DFT results

formula & symmetry & method & mixing enthalpy with respect to R$\bar{3}$c Sc$_{2}$Se$_{3}$ and R$\bar{3}$c Sc$_{2}$Te$_{3}$ [meV per atom] \\
\hline
Sc$_{2}$Te$_{2}$Se & Cc & HSE06 & 27.37 \\